{"formula": "2H-tungsten(IV) selenide", "xc": "r²SCAN+D4", "computed band gap of the free-standing monolayer [eV]": 1.69}